Simulation summary

PBEsol run on MnNi5 [#65] finished: volume = 11 Å³ per atom